PBEsol+DMFT run on AlFe2Re (F-43m), lattice fixed to that of MnFe2Al finished: largest lasting magnetic moment of any d shell in the paramagnetic regime = 2.000 Bohr magnetons, maximum equal-time d-shell moment = 2.409 Bohr magnetons
PBEsol+DMFT run on ZnCuO2 (P3m1) finished: largest lasting magnetic moment of any d shell in the paramagnetic regime = 0.949 Bohr magnetons, maximum equal-time d-shell moment = 0.978 Bohr magnetons
PBEsol+DMFT run on Ni2GdP2 (I4/mmm), [100] axis strained by +1.6%, remaining dimensions unchanged finished: largest lasting magnetic moment of any d shell in the paramagnetic regime = 0.035 Bohr magnetons, maximum equal-time d-shell moment = 0.969 Bohr magnetons, m*/m_band = 1.150
PBEsol+DMFT run on La2Mn4RhB4 (Fmmm) finished: largest lasting magnetic moment of any d shell in the paramagnetic regime = 1.916 Bohr magnetons, maximum equal-time d-shell moment = 2.559 Bohr magnetons
PBEsol+DMFT run on Bi2RuLiO6 (R3) (remark: not the ground state) finished: largest lasting magnetic moment of any d shell in the paramagnetic regime = 2.286 Bohr magnetons, maximum equal-time d-shell moment = 2.609 Bohr magnetons
PBEsol+DMFT run on Au6Mn5 (Immm) finished: largest lasting magnetic moment of any d shell in the paramagnetic regime = 3.813 Bohr magnetons, maximum equal-time d-shell moment = 3.905 Bohr magnetons
PBEsol+DMFT run on Hf3NbCN2 (Imm2) finished: largest lasting magnetic moment of any d shell in the paramagnetic regime = 0.087 Bohr magnetons, maximum equal-time d-shell moment = 1.661 Bohr magnetons, m*/m_band = 1.029
PBEsol+DMFT run on CsCl-type ruthenium monoaluminide finished: largest lasting magnetic moment of any d shell in the paramagnetic regime = 0.136 Bohr magnetons, maximum equal-time d-shell moment = 1.406 Bohr magnetons, m*/m_band = 1.202
PBEsol+DMFT run on MnFe5GeGa (Amm2) finished: largest lasting magnetic moment of any d shell in the paramagnetic regime = 2.133 Bohr magnetons, maximum equal-time d-shell moment = 2.745 Bohr magnetons
PBEsol+DMFT run on C4H14Br2CoN2O6 (P21/c), lattice fixed to that of C4H14Cl2CoN2O6 finished: largest lasting magnetic moment of any d shell in the paramagnetic regime = 2.856 Bohr magnetons, maximum equal-time d-shell moment = 2.881 Bohr magnetons
PBEsol+DMFT run on MnFeBaP2 (I-4m2) finished: largest lasting magnetic moment of any d shell in the paramagnetic regime = 0.911 Bohr magnetons, maximum equal-time d-shell moment = 2.119 Bohr magnetons, m*/m_band = 1.789
PBEsol+DMFT run on VTiHfTe6 (P3m1), ε_biax = +0.8% in the (0001) plane finished: largest lasting magnetic moment of any d shell in the paramagnetic regime = 1.602 Bohr magnetons, maximum equal-time d-shell moment = 2.333 Bohr magnetons, m*/m_band = 2.400